Cd2Zn2TeSe3 (C2) was studied in a search for surface states (r²SCAN+rVV10) (remark: may differ on a face or cut of like energy), where its calculated intrusion of empty surface bands into the bulk gap equals 0.00 eV, its calculated extent of occupied surface states into the band gap equals 0.00 eV and its calculated combined extension of occupied and unoccupied surface states into the gap equals 0.00 eV.
Within a search for surface states (r²SCAN), inverse spinel magnesium orthotitanate (Imma) (remark: may differ on a face or cut of like energy) is found to have a calculated intrusion of empty surface bands into the bulk gap of 0.07 eV, a calculated extent of occupied surface states into the band gap of 0.69 eV and a calculated combined extension of occupied and unoccupied surface states into the gap of 0.76 eV.
InAlO3 (Pnma) was studied in a search for surface states (r²SCAN), where its calculated intrusion of empty surface bands into the bulk gap equals 0.00 eV, its calculated extent of occupied surface states into the band gap equals 0.01 eV and its calculated combined extension of occupied and unoccupied surface states into the gap equals 0.01 eV.
AgMgInSe3 (Cm) was studied in a search for surface states (r²SCAN+rVV10) (remark: may differ on a face or cut of like energy), where its calculated intrusion of empty surface bands into the bulk gap equals 0.00 eV, its calculated extent of occupied surface states into the band gap equals 0.00 eV and its calculated combined extension of occupied and unoccupied surface states into the gap equals 0.00 eV.
Within a search for surface states (r²SCAN), SrMg2As2 (P63/mmc) (remark: may differ on a face or cut of like energy) is found to have a calculated intrusion of empty surface bands into the bulk gap of 0.03 eV, a calculated extent of occupied surface states into the band gap of 0.00 eV and a calculated combined extension of occupied and unoccupied surface states into the gap of 0.03 eV.
Mg7Zn3O10 (P-6m2) was studied in a search for surface states (r²SCAN) (remark: may differ on a face or cut of like energy), where its calculated intrusion of empty surface bands into the bulk gap equals 0.36 eV, its calculated extent of occupied surface states into the band gap equals 0.00 eV and its calculated combined extension of occupied and unoccupied surface states into the gap equals 0.36 eV.
Within a search for surface states (r²SCAN+rVV10), CdZn4Te5 (P3m1) (remark: may differ on a face or cut of like energy) is found to have a calculated intrusion of empty surface bands into the bulk gap of 0.00 eV, a calculated extent of occupied surface states into the band gap of 0.00 eV and a calculated combined extension of occupied and unoccupied surface states into the gap of 0.00 eV.
Within a search for surface states (r²SCAN+rVV10), Mg3In2AlP3Se2S (Pmn21) (remark: may differ on a face or cut of like energy) is found to have a calculated intrusion of empty surface bands into the bulk gap of 0.00 eV, a calculated extent of occupied surface states into the band gap of 0.01 eV and a calculated combined extension of occupied and unoccupied surface states into the gap of 0.01 eV.